Calculated properties

Within DFT-LDA, a (010)-oriented Ga2InBAs4 surface (space group No. 8) (3.9 Å slab) (remark: doubtful: it includes the strain energy of another functional's geometry) is found to have a surface energy per unit area of 0.6 J/m^2.